PBEsol gives TaNb4Fe (space group C2/m) an enthalpy of mixing ΔH_mix from the C2/m end members Ta5Fe and Nb5Fe of 14.78 meV atom⁻¹, a VRH Poisson's ratio of 0.363, a v_L (polycrystal) of 5.194 km/s, a polycrystalline transverse sound velocity of 2.407 km/s and a Debye temperature from elastic constants of 318.3 K.